Nb3VAu4 (I4/mmm) by HSE06 (remark: doubtful: the cells may be in different spin or electronic states, so their differences needn't come from the stated change) => mixing energy relative to NbAu and VAu in the P4/mmm structure -71.74 meV per atom